{"formula": "rock-salt MgO", "case": "Cu on the Mg site, charge state q = 0, spin S = 1/2", "xc": "r²SCAN", "displacement of Cu from the lattice site [Å]": 0.00}
{"formula": "gas-phase reaction AlMeCl2(py) → AlMeCl2 + pyridine", "case": "py: pyridine", "xc": "a collision-limit estimate on r2SCAN-D4//PBE0-D3(BJ)", "remark": "not checked against measurements", "log10 of an upper bound on the high-pressure rate constant in s⁻¹ (200 °C)": 2.7, "log10 of an upper bound on the high-pressure rate constant in s⁻¹ (300 °C)": 5.5, "log10 of an upper bound on the high-pressure rate constant in s⁻¹ (400 °C)": 7.5}
{"formula": "zinc-blende BN", "case": "O on the N site complexed with a B vacancy defect, charge -1, spin 1/2, about Cs symmetry, nucleus: N with 3 B at 1.47 to 1.49 Å, 2.74 Å from the atom with the most spin, mean of 2 alike", "xc": "HSE06", "isotropic ¹⁴N hyperfine coupling a [MHz]": 11.9, "axial ¹⁴N hyperfine coupling b (A∥ = a + 2b) [MHz]": 5.22, "quadrupole coupling eQVzz/h of ¹⁴N [MHz]": -2.53, "field-gradient asymmetry η": 0.05, "net spin on the atom (in its Voronoi cell) [electrons]": 0.092, "net s spin on the atom (in its PAW sphere) [electrons]": 0.005}
{"formula": "anatase TiO₂ (I41/amd) containing 9.1×10²⁰ cm⁻³ substitutional Ce on Ti sites (3.12% site fraction)", "case": "without spin-orbit coupling, periodic arrangement of neutral dopant atoms, undoped bulk r2SCAN cell dimensions", "xc": "LAK on r2SCAN geometries", "remark": "not checked against measurements", "shift of the valence band edge on doping (aligned at the host's cores) [eV]": -0.018, "spectral weight kept by the valence band edge [%]": 96, "share of the valence band edge on Ce [%]": 1.4, "shift of the conduction band edge on doping (aligned at the host's cores) [eV]": 0.029, "spectral weight kept by the conduction band edge [%]": 93, "share of the conduction band edge on Ce [%]": 0.2}
{"formula": "glassy La₂Si₂O₇", "case": "reaction Si-O + H2S → Si-SH + H-O of one molecule with one Si-O bond, one site chosen for a low-lying TS, bond length 1.61 Å, attacked Si neighbors: 4 O, leaving O neighbors: 1 Si + 2 La, angles to the bond: 99°, 109°", "xc": "r2SCAN on r2SCAN+rVV10 geometries", "remark": "barely checked against measurements; a learned potential made the glass; other bonds change too; probably about 0.2 eV too low, to judge by coupled cluster on molecules; the search is unsure in glasses with a metal; the attacked bond doesn't fully break", "transition-state energy (relative to the free gas and the empty glass) [eV]": 1.97}
{"formula": "wurtzite GaN", "sg": "P63mc", "case": "Ge on Ga's site next to Mg on Ga's site, in its lowest form at each charge", "xc": "HSE06", "remark": "not checked against measurements", "relaxation volume (charge 0) [Å³]": 1.5, "slope of the formation energy with tensile biaxial strain in the (001) plane (charge 0) [meV/%]": -43, "slope of the formation energy with tensile strain under uniaxial stress along [100] (charge 0, minimum over orientations) [meV/%]": -21, "slope of the formation energy with tensile strain under uniaxial stress along [100] (charge 0, maximum over orientations) [meV/%]": -11}
{"formula": "V_O near the SiO₂/Si₀.₇₅Ge₀.₂₅(001) interface, Si₀.₇₅Ge₀.₂₅ strained to Si", "case": "2.0 Å into the amorphous SiO2 from interface 1, total charge +1, reaction: among the atoms of Si-H-Si, a step that breaks Si-H and forms Si-Si and O-H", "xc": "HSE06", "remark": "one path at one site in one model; a more direct path may be much lower; not checked against measurements", "forward barrier [eV]": 2.71}
{"formula": "short-circuited TiN(111)/Hf₀.₅Zr₀.₅O₂(001)/TiN(111) capacitor with a polar Pca2_1 film and Ti-terminated electrodes", "case": "8 cation planes thick, ordered alloy, rock-salt TiN strained to fit the film, abrupt single-domain model, polarization counted from cubic fluorite, with 1/2 F added for each outermost cation at its top interface", "xc": "r2SCAN+rVV10", "remark": "not checked against measurements; sensitive to spin", "difference between the polarities in the two interfaces' mean electron barrier (polarized up minus down) [eV]": 0.34}